Calculated properties

Within rev-vdW-DF2, N/Ti-terminated TiN(100) with adsorbed Ti(HI)NI is found to have a d_min(Ti–N), adsorbate Ti to surface N of 2.01 Å, a d_min(Ti_ads-Ti_surf) of 2.75 Å, a d_min(I–Ti), adsorbate I to surface Ti of 3.05 Å, a d_min(N–Ti), adsorbate N to surface Ti of 1.88 Å, a maximum Ti-I bond length within the adsorbate of 2.77 Å and an I–H bond length in the adsorbate of 1.75 Å.